Calculated properties

1. InGaZnO4 in P2/m, Se on O's site, with its cations ordered, on the O site with 2 Ga + 2 Zn neighbours at a mean 2.03 Å, net spin 1 μB at charge +1 and 0 μB at charge 0, in a metastable form at charge 0: r2SCAN meta-GGA (remark: one charge is never the lowest (negative U); such energies were too low in their lab check) vertical emission energy for radiative electron capture at charge state +1 0.65 eV, E_opt (vertical), hole photoionization to the valence band from charge +1 1.15 eV
2. an isolated pair of neutral F and Hf atoms, lowest electronic state found, the interaction energy over the bare nuclei's repulsion: scalar-relativistic r2SCAN (remark: not checked against measurements; lacks spin-orbit coupling, which matters here) screening function at an interatomic distance of 0.8 Å 0.0137, screening function at an interatomic distance of 0.9 Å 0.00892, screening function at an interatomic distance of 1 Å 0.00579, screening function at an interatomic distance of 1.1 Å 0.00359, screening function at an interatomic distance of 1.2 Å 0.00200, screening function at an interatomic distance of 1.3 Å 0.000843
3. gas-phase reaction Cu(OEt) → CuH + MeCHO: transition-state theory on ωB97M-V//PBE0-D3(BJ) (remark: not checked against measurements) base-10 logarithm of the high-pressure limiting rate constant (in s⁻¹) at 200 °C 1.9, base-10 logarithm of the high-pressure limiting rate constant (in s⁻¹) at 300 °C 3.9, base-10 logarithm of the high-pressure limiting rate constant (in s⁻¹) at 400 °C 5.3
4. a-HfO2 with a surface OH coverage of 6.7 per nm², reaction PhPO3H2 → C6H6O3P* + H* (by O-H scission; PhPO3H2 = phenylphosphonic acid), 1.19 nm² periodic slab, gas held at 10 Pa: transition-state theory on rev-vdW-DF2//r2SCAN+rVV10 (remark: this method missed its lab check on sticking probabilities; no saddle was found; one patch of a glass that a learned potential made; the product can fall back, so it assumes a further step that takes 1 s) log10(net TOF / s⁻¹) at 150 °C, without competing reactions 4.3, log10(net TOF / s⁻¹) at 250 °C, without competing reactions 4.0, log10(net TOF / s⁻¹) at 350 °C, without competing reactions 0.9, log10(net TOF / s⁻¹) at 450 °C, without competing reactions -1.6
5. oxygen interstitial defect in a-In-Zn-O, In/Zn = 5/1, at a site where it rests at charge 0 as a peroxide ion, with O bonded to In at 2.19 Å, In at 2.20 Å, In at 2.64 Å, and O bonded to In at 2.13 Å, In at 2.29 Å, Fermi level at the conduction band minimum, against ½O2: HISS (remark: a learned potential made the glass; not checked against measurements, and a related check on crystals missed; one site in one model) formation energy at charge -2 -0.75 eV
6. hydroxylated (101) surface of α-cristobalite SiO2, 4.9 OH nm⁻², all single silanols, reaction O-SiH(NMe2)2* + O → O-Si(NMe2)2* + OH (hydrogen abstraction by a radical; following O-H* + SiH(NMe2)3 → O-SiH(NMe2)2* + HNMe2; the grafted Si is bonded to one O of the surface), lateral cell area of 1.63 nm²: RPBE//r2SCAN+rVV10 (remark: not checked against measurements) E(separated products, best site found) − E(separated reactants) -0.67 eV
7. one Mo atom on free-standing graphene with a trivacancy: HSE06+rVV10 on r2SCAN+rVV10 geometries (remark: the same calculation in r2SCAN+rVV10 missed its lab check; may not be converged) transition-state energy relative to the isolated atom, for passage through the sheet -7.59 eV, transition-state energy for passing through the sheet, relative to an adatom on the pristine sheet -7.32 eV
8. the coincidence interface of Ir(111) with β-Si3N4(0001), matched at 25:3 surface cells, rotated by 30°, Si3N4 strained by 3.2% and 3.2%: RPBE (remark: the same calculation in r2SCAN missed its lab check; an idealized interface) work of adhesion 1.69 J/m²
9. amorphous indium gallium zinc oxide with an atomic ratio of In:Ga:Zn = 5:1:6, O atom (of a hydroxyl; neighbours Zn at 2.05 Å (which has 4 O), In at 2.10 Å (6 O), In at 2.54 Å (6 O); H at 0.971 Å; 0.97 Å from the defect) at interstitial H (charge +1; as a hydroxyl; nearest metals Zn at 2.2 Å, Zn at 2.5 Å, In at 2.6 Å, In at 2.7 Å and Ga at 2.9 Å): HSE06 on r2SCAN geometries (remark: such values missed their lab check; a learned potential made the glass) C_Q(¹⁷O) -6.23 MHz, EFG asymmetry parameter η 0.33
10. amorphous indium gallium zinc oxide with an atomic ratio of In:Ga:Zn = 1:3:6, Zn atom (bonded to 4 O; 2.63 Å from the defect) at interstitial H (charge -1; as H on metal; nearest metals Ga at 1.6 Å, Ga at 2.3 Å, Zn at 2.6 Å, Zn at 3.1 Å and Zn at 3.3 Å): r2SCAN meta-GGA (remark: not checked against measurements; a learned potential made the glass; usually not the lowest form at this charge; without the cell's charged background, about 0.2 eV higher per unit of positive charge; with the core hole its sign may differ) initial-state Zn 1s core-level binding energy shift relative to the Zn average in the defect-free film 0.15 eV, initial-state zinc 1s core-electron binding energy minus that of the same atom without the defect 0.01 eV
11. GaMe3 adsorbed on bare C54-TiSi2(001), adsorbed without dissociation, 0.64/nm²: optB88-vdW (remark: the thin slab distorts; the surface is metastable, as it has a lower form; at best metastable, as a reacted form is lower in r2SCAN+rVV10) shortest bond from adsorbate Ga to surface Si 2.50 Å
12. the gas-phase dissociation CoOF⁺ → CoO⁺ + F: ωB97M-V//ωB97X-D3(BJ) (remark: not checked against measurements; a ground state's spin is unsure; spin-contaminated) fragmentation energy at 0 K 2.20 eV